## B20 AlPt (P213), conduction-band electrons
HSE06 + spin-orbit coupling results
Seebeck coefficient at 900 K (doping 1e+18 per cm³): 38 μV/K
Seebeck coefficient at 900 K (doping 1e+19 per cm³): 38 μV/K
Seebeck coefficient at 900 K (doping 1e+20 per cm³): 36 μV/K
Seebeck coefficient at 900 K (doping 1e+21 per cm³): 6 μV/K

## hexagonal Ba(ClO4)2·3H2O (P63/m), hole transport
r2SCAN + spin-orbit coupling results
remark: The holes are so heavy that they may hop rather than move in bands, which the calculation assumes
Seebeck coefficient at 900 K (doping 1e+18 per cm³): 856 μV/K
Seebeck coefficient at 900 K (doping 1e+19 per cm³): 658 μV/K
Seebeck coefficient at 900 K (doping 1e+20 per cm³): 459 μV/K
Seebeck coefficient at 900 K (doping 1e+21 per cm³): 260 μV/K

## cubic TiCs2F6 (Fm-3m), hole transport
HSE06 + spin-orbit coupling results
remark: The holes are so heavy that they may hop rather than move in bands, which the calculation assumes
Seebeck coefficient at 900 K (doping 1e+18 per cm³): 983 μV/K
Seebeck coefficient at 900 K (doping 1e+19 per cm³): 785 μV/K
Seebeck coefficient at 900 K (doping 1e+20 per cm³): 586 μV/K
Seebeck coefficient at 900 K (doping 1e+21 per cm³): 389 μV/K

## rhombohedral Sr6CaZrB6O18 (R-3), conduction-band electrons
HSE06 + spin-orbit coupling results
remark: The electrons are so heavy that they may hop rather than move in bands, which the calculation assumes
Seebeck coefficient at 900 K (doping 1e+18 per cm³): -802 μV/K
Seebeck coefficient at 900 K (doping 1e+19 per cm³): -603 μV/K
Seebeck coefficient at 900 K (doping 1e+20 per cm³): -404 μV/K
Seebeck coefficient at 900 K (doping 1e+21 per cm³): -203 μV/K

## CdC6O4Cl2·3H2O (C2/c), holes
HSE06 + spin-orbit coupling results
remark: The holes are so heavy that they may hop rather than move in bands, which the calculation assumes
Seebeck coefficient at 900 K (doping 1e+18 per cm³): 766 μV/K
Seebeck coefficient at 900 K (doping 1e+19 per cm³): 568 μV/K
Seebeck coefficient at 900 K (doping 1e+20 per cm³): 369 μV/K
Seebeck coefficient at 900 K (doping 1e+21 per cm³): 165 μV/K

## rhombohedral Pt2KSe3 (R-3m), hole transport
r2SCAN + spin-orbit coupling results
remark: The undoped crystal's own electrons and holes change the coefficient by 10 μV/K or more up to 10¹⁹ per cm³ at 900 K, and the second set's often at heavier doping and lower temperature too. Those values, of which some even have their sign reversed, hang on the gap, and on giving electrons and holes the same relaxation time. r2SCAN usually makes a gap too narrow. HSE06 gives these bands a gap of 1.44 eV
Seebeck coefficient at 900 K (doping 1e+18 per cm³): -112 μV/K
Seebeck coefficient at 900 K (doping 1e+19 per cm³): 504 μV/K
Seebeck coefficient at 900 K (doping 1e+20 per cm³): 348 μV/K
Seebeck coefficient at 900 K (doping 1e+21 per cm³): 158 μV/K

## Ba3HfTi2O9 (P-3m1), electrons
HSE06 + spin-orbit coupling results
Seebeck coefficient at 900 K (doping 1e+18 per cm³): -757 μV/K
Seebeck coefficient at 900 K (doping 1e+19 per cm³): -559 μV/K
Seebeck coefficient at 900 K (doping 1e+20 per cm³): -362 μV/K
Seebeck coefficient at 900 K (doping 1e+21 per cm³): -173 μV/K

## monoclinic TaInBaO5 (C2/c), hole transport
HSE06 + spin-orbit coupling results
Seebeck coefficient at 900 K (doping 1e+18 per cm³): 784 μV/K
Seebeck coefficient at 900 K (doping 1e+19 per cm³): 586 μV/K
Seebeck coefficient at 900 K (doping 1e+20 per cm³): 388 μV/K
Seebeck coefficient at 900 K (doping 1e+21 per cm³): 190 μV/K